1. Pb4SbAsBr2 (I-4m2, tetragonal), (001) plane strained biaxially by +3%: WC energy relative to the unstrained structure 18.10 meV/atom, average in-plane stress (tensile positive) 2.807 GPa
2. AgRb5O2Se (P4/mmm, tetragonal): DD-r2SCANH calculated VBM–CBM gap 3.7 eV